First-principles data

* rhombohedral MgO2Zn (R3m), +2.4% biaxial strain in the (0001) plane, other dimensions held: r2SCAN meta-GGA static dielectric constant 7.8
* monoclinic GeN4SiZn2 (Pc), -1.5% biaxial strain in the (010) plane: DFT (PBEsol) hole mass (harmonic mean over directions) 1.051 m_e, energy relative to the unstrained cell 6.319 meV/atom, mean in-plane stress, positive in tension -6.199 GPa